DFT results

LiLuTe2 [R-3m], (11-20) surface, 10.5 Å film / DFT (PBEsol) / γ$_{surf}$: 0.69 J m⁻²
hexagonal tungsten nitride WN$_{2}$ [P6$_{4}$22], (10$\bar{1}$1) surface, 11.9 Å thick / r2SCAN meta-GGA / γ$_{surf}$: 1.73 J m⁻²
trigonal Y-Co compound Y$_{3}$Co$_{2}$ [P$\bar{3}$m1], (10$\bar{1}$1) surface, 9.8 Å thick / DFT-LDA / work function: 3.18 eV
Fe2CuAl3 [P4/mmm], (110) surface, 6.1 Å film / DFT-LDA / DOS near E$_{F}$ (about ±0.2 eV): 0.919 states/eV per atom / electron spin polarization in an energy window around E$_{F}$: -43.16 % / largest atomic spin magnetic moment: 1.375 μ_B
tetragonal BeSiSb$_{2}$ [I$\bar{4}$2d], Ga$_\text{Si}$ center, 1-in-8 replacement / HSE06 hybrid DFT (remark: doubtful: it includes the strain energy of another functional's geometry) / substitution energy E$_{sub}$: -0.08 eV
orthorhombic Ti$_{3}$GeN [Cmcm], neutral v$_\text{N}$ center, periodic cell with 30 atoms / r2SCAN meta-GGA / mean radial displacement of the defect's first coordination shell (positive outward): 0.046 Å / maximum change in position of a host atom: 0.128 Å
monoclinic HgRbSbSe$_{3}$ [P2$_{1}$/c], Al$_\text{Hg}$ center, 1-in-4 replacement / DFT (PBEsol) (remark: doubtful: the k-mesh, or the interpolation on it, may be too coarse) / substitution energy E$_{sub}$: -1.17 eV
rhombohedral magnesium zinc sulfide MgZn$_{6}$S$_{7}$ [R3m], As$_\text{S}$ center (site 7 of 7), 1-in-21 replacement / MS-PBEl (remark: doubtful: it includes the strain energy of another functional's geometry) / substitution energy E$_{sub}$: 3.41 eV